We ran HSE06 ΔSCF on r2SCAN+rVV10 geometries on a C atom (in a molecule with no bond to the surface; bonded to 2 H, C and As; one of 3 alike) of intact adsorbed AsEt3 on low-cristobalite SiO2 (101) facet terminated by single silanols at 4.9/nm² (adsorption density 0.61 nm⁻²) (remark: its lab check passed, but had no case like this) and found that its C 1s BE (vs. E_vac of the adsorbate-free surface, one-point calibration to experiment) is 289.99 eV.